Computed values

* MgPtGa (P-6m2): DFT-LDA formation energy from the elements -0.65 eV per atom